Calculated properties

Calculations on Si: the Si(001) surface with 1 P and 2 H added, and 2 Si removed, structure 76574b with DFT (r2SCAN) yield an energy relative to the starting structure of -0.27 eV.

With PBEsol, we obtain for ZrO2: monoclinic ZrO2 with 1 H added, in charge state +1, structure a56bd7 an energy relative to the starting structure of -0.62 eV.

With PBEsol, we obtain for HfO2: polar orthorhombic HfO2 with 5 H added, in charge state +1, structure 966b22 an energy relative to the starting structure of -0.08 eV.

Calculations on TiN: the TiN(001) surface with 1 N and 4 O added, structure 26485f with PBEsol yield an energy relative to the starting structure of -5.77 eV.

With DFT (r2SCAN), we obtain for Ru: the Ru(0001) surface with 1 Cu, 1 O and 1 H added, structure 32ec19 an energy relative to the starting structure of -0.76 eV.

Calculations on Al2O3: the α-Al2O3(0001) surface with 2 Cl and 2 H added, structure 2cbee4 with PBEsol yield an energy relative to the starting structure of 0.43 eV.

Calculations on Cu: the Cu(100) surface with 1 Cu, 1 O and 1 H added, structure 0b3895 with PBEsol yield an energy relative to the starting structure of -1.05 eV.

With PBEsol, we obtain for GaAs: GaAs with 1 As, 1 Zn and 1 H added, and 2 Ga removed, in charge state −2, structure 2443e4 an energy relative to the starting structure of -3.29 eV.

With DFT (r2SCAN), we obtain for SiO2: α-quartz with 1 C, 2 O and 1 H added, and 1 Si removed, in charge state +1, structure 8617d0 an energy relative to the starting structure of -1.58 eV.

With PBEsol, we obtain for SiC: 4H-SiC with 1 C, 2 N and 1 P added, and 3 Si removed, structure c01bc8 an energy relative to the starting structure of -12.14 eV.

Calculations on InSe: monolayer InSe with 1 Au and 2 O added, and 1 Se removed, structure 43001a with DFT (r2SCAN) yield an energy relative to the starting structure of -3.75 eV.

With PBEsol, we obtain for MoS2: monolayer MoS2 with 3 Mo removed, structure fb94e3 an energy relative to the starting structure of 0.14 eV.